First-principles data

At the rev-vdW-DF2 level, outward H diffusion at Cu(100) (H coverage 15.4 atoms/nm² (9 per cell), most weakly bound atom moving from its most stable subsurface site (depth ≤ 2.15 Å) to its most stable surface site, the rest staying adsorbed) (remark: not checked against measurements; a host atom moved far off its site; metastable, as a structure with another adatom moved lies lower; rough, as the saddle is mainly a motion of other atoms; the saddle leads to a state with another adatom moved) shows a ΔE_ZPE (transition state minus initial state) of 0 eV and a kinetic prefactor (300 °C) of 7e+12 s⁻¹.